crystal; symmetry; functional; bulk modulus B_0 [GPa]
CaY2SnC; P4/mmm; PBEsol; 76
SrRhGe3; I4mm; PBEsol; 91